DFT (PBEsol) gives Hg$_2$Pd$_3$ [C2/m, no. 12] a K$_0$ of 155 GPa.
DFT (PBEsol) gives AgGaSeTe [I2$_1$2$_1$2$_1$, no. 24] a K$_0$ of 53 GPa.
DFT (PBEsol) predicts that Cu$_2$CdSnSe$_2$Te$_2$ [Fmm2, no. 42] has a K$_0$ of 56 GPa.
DFT (PBEsol) gives Sc$_4$HfZrCo$_6$ [I4/mmm, no. 139] a K$_0$ of 134 GPa.